| Formula | Functional | Remark | Thermochemical threshold energy at 0 K [eV] |
|---|---|---|---|
| electron-induced dipolar dissociation of gaseous BCl$_3$(PH$_3$) into Cl⁻ and BCl$_2$(PH$_3$)⁺ | CCSD(T)//ωB97X-D3(BJ) | not checked against measurements | 7.04 |